DFT results

## Mn2AuC (P6_3/mmc, no. 194), neutral N interstitial (N_i), 32-atom cell, chemical potentials of the pure elements
DFT-HSE06 results
remark: doubtful: it includes the strain energy of another functional's geometry
defect formation enthalpy ΔH_f: 3.5 eV

## CaCu2Al, (11-20) slab, thickness: approx. 10 Å
HSEsol results
average DOS within approximately ±0.2 eV of the Fermi level: 0.422 states/eV per atom

## Ti6V2CN3 (Cm, no. 8), P atom occupying a N lattice site (P_N) (site 2 of 3), x_P = 16.7%
BEEF-vdW results
average DOS within approximately ±0.4 eV of the Fermi level: 0.695 states/eV per atom

## FeRh4Co (Pmmm), neutral Co-on-Fe antisite, 48-atom cell
DFT-PBEsol results
remark: doubtful
average DOS within approximately ±0.4 eV of the Fermi level: 1.332 states/eV per atom
spin polarisation of the electronic states near the Fermi level: -2.73 %
total magnetization of the cell: 10.92 μB
largest atomic spin magnetic moment: 2.483 μB

## Ti5Cu3 (Im-3m, no. 229)
WC results
computed electronic band gap: 0.0 eV

## Al5P2Sb3 (Imm2, no. 44), neutral H interstitial (H_i), 30 atoms/cell
DFT-r2SCAN results
computed widest gap in the density of states around E_F: 0.528 eV
computed ε(lowest unoccupied) − ε(highest occupied): 0.000 eV

## TaNb4Si3 (C2/c, no. 15), neutral Ta on the Nb site (Ta_Nb), 32-atom cell, chemical potentials of the pure elements
r²SCAN+SOC results
remark: doubtful: it includes the strain energy of another functional's geometry
defect formation enthalpy ΔH_f: 0.1 eV

## U2AsN2 (P-3m1, no. 164), (11-20) slab, d_slab = 3.8 Å
DFT-PBEsol results
γ_surf: 1.6 J m⁻²

## BaSrSe2O8 (R-3, no. 148), N atom occupying an O lattice site (N_O) (4-fold site), x_N = 12.5%
rMGGAC results
total magnetization of the cell: 0.999 μB
largest atomic spin magnetic moment: 0.597 μB

## Sc2RuZn4 (P4/nmm, no. 129), (100) slab, d_slab = 10.0 Å
DFT-r2SCAN results
workfunction: 4.1 eV

## IrCuAl2 (Cmme), Cd substituting for Al (12-fold site), 1 in 24
DFT-r2SCAN results
a: 5.083 Å
unit-cell edge length b: 8.125 Å
lattice parameter c: 5.195 Å
average bond length at the dopant site (12 nearest neighbors): 2.748 Å
volume change per atom: 0.931 %

## Sn3Si3N8 (C2, no. 5), neutral Sn vacancy (V_Sn) (site 2 of 2), 28 atoms/cell
GW (G0W0 from r²SCAN) results
computed widest gap in the density of states around E_F: 1.073 eV
computed ε(lowest unoccupied) − ε(highest occupied): 1.073 eV